Computed values

W (space group Im-3m), (111) surface, 7.4 Å film by revPBE → density of states within about 0.2 eV of the Fermi level 0.951 states/eV per atom
ordered Ta0.5Nb0.5Se4 (space group P422), (1 0 0) surface plane, 11.8 Å thick film by PBE → density of states within about 0.2 eV of the Fermi level 0.405 states/eV per atom
TiNbO4 (space group I-4m2), (1 0 0) surface plane, 5.9 Å thick film by PBE → density of states within about 0.2 eV of the Fermi level 0.323 states/eV per atom, spin polarisation near the Fermi level 25.56 %, largest spin moment on one atom 0.318 μB
TiTa2Si6 (space group C222), (001) surface, 6.6 Å film by PBE → density of states within about 0.2 eV of the Fermi level 0.948 states/eV per atom
MoTiC2 (space group P-6m2), (11-20) surface plane, 7.1 Å thick film by RPBE → density of states within about 0.2 eV of the Fermi level 0.541 states/eV per atom
rutile-type RuO2 by PBE → density of states within about 0.2 eV of the Fermi level 0.565 states/eV per atom
Cu3Al2 (space group C2/m), (001) surface, 10.3 Å film by LDA → density of states within about 0.2 eV of the Fermi level 0.317 states/eV per atom
CdAl2 (space group Immm), (1 0 0) surface plane, 10.1 Å thick film by RPBE (remark: doubtful) → density of states within about 0.2 eV of the Fermi level 0.413 states/eV per atom
Cu3Ti-type Cu3Sn, (1 0 0) surface plane, 8.5 Å thick film by LDA → density of states within about 0.2 eV of the Fermi level 0.319 states/eV per atom
ordered Sn0.25Ge0.75 (space group C2/m), (0 0 1) surface plane, film thickness: 21.4 Å, termination: H by vdW-DF (remark: doubtful) → density of states within about 0.2 eV of the Fermi level 0.015 states/eV per atom
ordered Zr0.2Ti0.8N (space group Immm), (0 0 1) surface plane, 7.6 Å thick film by r²SCAN → density of states within about 0.2 eV of the Fermi level 0.502 states/eV per atom
CuAuSn (space group I4/mmm), (001) surface, 19.2 Å film by PBE (remark: doubtful) → density of states within about 0.2 eV of the Fermi level 0.338 states/eV per atom
Ge2SiC (space group R3m), (11-20) surface, 5.3 Å film by LDA → density of states within about 0.2 eV of the Fermi level 0.394 states/eV per atom
Ti2NbAl3 (space group P-3m1), (10-10) surface plane, 11.7 Å thick film by PBEsol → density of states within about 0.2 eV of the Fermi level 0.843 states/eV per atom
TiMoN (space group I41md), (110) surface, 7.4 Å film by PBE → density of states within about 0.2 eV of the Fermi level 0.832 states/eV per atom
L12 PtNi3 (space group Pm-3m), (111) surface, 8.3 Å film by LDA → density of states within about 0.2 eV of the Fermi level 1.723 states/eV per atom, spin polarisation near the Fermi level -67.32 %, largest spin moment on one atom 0.728 μB
Hf2Ti2CN (space group Cmmm) by rev-vdW-DF2 → density of states within about 0.2 eV of the Fermi level 0.530 states/eV per atom
AuIn2Sn2 (space group C2/m) by PBEsol → density of states within about 0.2 eV of the Fermi level 0.439 states/eV per atom
TiSiGe (space group F222), (110) surface, 6.3 Å film by PBEsol → density of states within about 0.2 eV of the Fermi level 0.512 states/eV per atom
δ′-NbN, (11-20) surface plane, 7.5 Å thick film by r2SCAN+D3(BJ) → density of states within about 0.2 eV of the Fermi level 0.378 states/eV per atom
Ni2MgSn (space group Fm-3m), (110) surface, 8.6 Å film by PBE+rVV10L → density of states within about 0.2 eV of the Fermi level 0.558 states/eV per atom
TaMoN (space group P4/nmm), (1 0 0) surface plane, 7.7 Å thick film by r²SCAN → density of states within about 0.2 eV of the Fermi level 0.612 states/eV per atom
CSi3 (space group R3m), (11-20) surface plane, 9.9 Å thick film by MS2 → density of states within about 0.2 eV of the Fermi level 0.224 states/eV per atom
TiAl4 (space group C2/m), (1 0 0) surface plane, 7.2 Å thick film by LDA → density of states within about 0.2 eV of the Fermi level 0.756 states/eV per atom
NaZn2Ga2 (space group I4/mmm) by PBEsol → density of states within about 0.2 eV of the Fermi level 0.412 states/eV per atom
RhCu2 (space group I4/mmm), (0 0 1) surface plane, 10.9 Å thick film by PW91 → density of states within about 0.2 eV of the Fermi level 1.149 states/eV per atom
HfSeTe (space group P3m1) by vdW-DF2 → density of states within about 0.2 eV of the Fermi level 0.182 states/eV per atom, mean Fermi velocity 3.858 10⁵ m/s
MoCrAl (space group I4mm), (1 1 0) surface plane, 8.8 Å thick film by r²SCAN (remark: doubtful) → density of states within about 0.2 eV of the Fermi level 0.644 states/eV per atom
Zr3MoN4 (space group P-6m2), (11-20) surface, 7.8 Å film by PBE → density of states within about 0.2 eV of the Fermi level 0.620 states/eV per atom
Zr2CoP (space group P21/m) by RPBE → density of states within about 0.2 eV of the Fermi level 0.828 states/eV per atom
Pt2Mo-type VNi2 (space group Immm), (0 0 1) surface plane, 11.3 Å thick film by PBEsol → density of states within about 0.2 eV of the Fermi level 1.203 states/eV per atom
hexagonal GeSb2Te4 (space group R-3m), (10-11) surface, 3.7 Å film by r²SCAN (remark: doubtful) → density of states within about 0.2 eV of the Fermi level 0.473 states/eV per atom